Computed values

Task: estimate the transition-state theory on rev-vdW-DF2//r2SCAN+rVV10 result for tetrakis(dimethylamido)hafnium adsorbed on a full inhibitor layer of trimethoxy(propyl)silane (bound by Si(nPr)(OMe)3 + H* → SiC5H13O2* + CH4O; 2.8 per nm²) on a-SiO2 slab with 4.1 surface OH per nm² (supercell area 1.45 nm², p_gas = 10 Pa) (remark: not checked against measurements; one patch of a glass that a learned potential made; the slab has a lower form; with estimated vibrations).
Answer: log10 of the equilibrium fractional coverage by the intact molecule, ignoring reactions (250 °C) -10.0

Q: What does transition-state theory on rev-vdW-DF2//r2SCAN+rVV10 give for H2O adsorbed on a full inhibitor layer of acetic acid (bound by AcOH → C2H3O2* + ½ H2; 7.6 per nm²) on clean Ru(0001) (supercell area 1.57 nm², p_gas = 10 Pa) (remark: r2SCAN+rVV10 missed its lab check on layers' densities and losses; includes a rearrangement of the surface)?
A: The log10 of the equilibrium fractional coverage by the intact molecule, ignoring reactions (250 °C) is -9.2.

Q: What does transition-state theory on optB88-vdW//r2SCAN+rVV10 give for (cyclopentadienyl)tris(dimethylamido)hafnium adsorbed on a full inhibitor layer of ethanethiol (bound by EtSH → C2H5S* + ½ H2; 6.1 per nm²), less one molecule per cell, on clean W(110) (supercell area 1.48 nm², p_gas = 10 Pa) (remark: not checked against measurements; with estimated vibrations)?
A: The log10 of the equilibrium fractional coverage by the intact molecule, ignoring reactions (250 °C) is -10.5.

Q: What does transition-state theory on HSE06-D3(BJ)//r2SCAN+rVV10 give for 2,2,6,6-tetramethyl-3,5-heptanedione (enol) adsorbed on a-Al2O3 slab with 7.2 surface OH per nm² (supercell area 2.22 nm², p_gas = 10 Pa) (remark: not checked against measurements; one patch of a glass that a learned potential made; the slab has a lower form)?
A: The log10 of the equilibrium fractional coverage by the intact molecule, ignoring reactions (250 °C) is -1.8.

Q: What does transition-state theory on r2SCAN+rVV10 give for MoO2Cl2 adsorbed on a full inhibitor layer of 2,2,6,6-tetramethyl-3,5-heptanedione (enol) (bound by Hthd + NH2* → C11H19O2* + NH3; 1.7 per nm²) on amorphous Si3N4 with surface densities of 4.3 NH2 and 4.3 NH per nm² (supercell area 1.16 nm², p_gas = 10 Pa) (remark: not checked against measurements; one patch of a glass that a learned potential made; the slab has a lower form; with estimated vibrations)?
A: The log10 of the equilibrium fractional coverage by the intact molecule, ignoring reactions (400 °C) is -10.3.

Q: What does transition-state theory on HSE06-D3(BJ)//r2SCAN+rVV10 give for (cyclopentadienyl)tris(dimethylamido)hafnium adsorbed on a full inhibitor layer of acetic acid (bound by AcOH + OH* → C2H3O2* + H2O; 6.7 per nm²), less one molecule per cell, on a-HfO2 slab with 6.7 surface OH per nm² (supercell area 1.19 nm², p_gas = 10 Pa) (remark: not checked against measurements; a better pose may have been missed; one patch of a glass that a learned potential made; with estimated vibrations)?
A: The log10 of the equilibrium fractional coverage by the intact molecule, ignoring reactions (250 °C) is -8.2.

Q: What does transition-state theory on optB88-vdW//r2SCAN+rVV10 give for tetrakis(dimethylamido)molybdenum adsorbed on a full inhibitor layer of acetic acid (bound by AcOH → C2H3O* + O* + ½ H2; 3.9 per nm²), less one molecule per cell, on clean Mo(110) (supercell area 1.54 nm², p_gas = 10 Pa) (remark: not checked against measurements; each molecule is taken to wait as the bound ion; its electronic state is in doubt; the adsorbed precursor is ionized, so this holds only at about one per cell; with estimated vibrations)?
A: The log10 of the equilibrium fractional coverage by the intact molecule, ignoring reactions (250 °C) is 0.0.

Q: What does transition-state theory on rev-vdW-DF2//r2SCAN+rVV10 give for bis(cyclopentadienyl)ruthenium adsorbed on a full inhibitor layer of acetylacetone (enol) (bound by Hacac → C5H7O2* + ½ H2; 3.4 per nm²) on TiN(100) (clean surface) (supercell area 1.78 nm², p_gas = 10 Pa) (remark: not checked against measurements; with estimated vibrations)?
A: The log10 of the equilibrium fractional coverage by the intact molecule, ignoring reactions (250 °C) is -8.3.